crystal & symmetry & functional & remark & enthalpy of mixing ΔH$_{mix}$ from the Pm$\bar{3}$m end members BaSnO$_{3}$ and BaTaO$_{3}$ [meV/atom] \\
\hline
Ba2TaSnO6 & Fm-3m & PW91 & doubtful: it includes the strain energy of another functional's geometry & -5.692 \\